Computed values

- N2H4* + O* → NH2NH* + OH* on Ru(0001) predosed to 9.8 O per nm², 1.02 nm² surface supercell: harmonic transition-state theory on RPBE//rev-vdW-DF2 (remark: the layer rearranges into a higher form than its reference, and a lower one may exist) log10 of the forward rate constant in s⁻¹ (200 °C, per site at unit coverages) 4.0, log10 of the forward rate constant in s⁻¹ (300 °C, per site at unit coverages) 5.5, log10 of the forward rate constant in s⁻¹ (400 °C, per site at unit coverages) 6.6, log10 of the backward rate constant in s⁻¹ (300 °C, per site at unit coverages) 4.5